formula  space group  system  functional  remark  result
ZnInGaO₄  #160  indium-site gold (Au_In), ordered model, charge q = 0  HSE06  its small supercell probably lowers the symmetry  on-site force constant of Au (softest direction) 14.5 eV/Å²; on-site force constant of Au (intermediate direction) 34.3 eV/Å²; on-site force constant of Au (stiffest direction) 36.7 eV/Å²
monoclinic HfO₂  #14  pair made of hafnium-site silicon and hafnium-site tungsten (Si_Hf–W_Hf), charge +1, spin 1/2, about C1 symmetry, nucleus: Hf with 7 O at 2.06 to 2.28 Å, 3.43 Å from the atom with the most spin  PBEsol on HSE06 geometries  -  net spin on the atom (in its Voronoi cell) 0.009 electrons
gaseous Ga(tBu)  -  name: (tert-butyl)gallium  binary-encounter-Bethe (BEB) theory on G0W0 levels//ωB97X-D3(BJ)  not checked against measurements  total electron-impact ionization cross section at 50 eV 15.3 Å²; total electron-impact ionization cross section at 70 eV 15.9 Å²; total electron-impact ionization cross section at 100 eV 15.3 Å²; total electron-impact ionization cross section at 200 eV 12.0 Å²; total electron-impact ionization cross section at 500 eV 7.19 Å²; total electron-impact ionization cross section at 1000 eV 4.44 Å²
alpha-quartz SiO2  P3221  Tc on Si's site, charge +1, spin 1, about C2 symmetry, nucleus: O with 1 Si at 1.66 Å and 1 Tc at 1.80 Å, 1.8 Å from the atom with the most spin, mean of 2 alike  HSE06  -  net p spin on the atom (in its PAW sphere) 0.092 electrons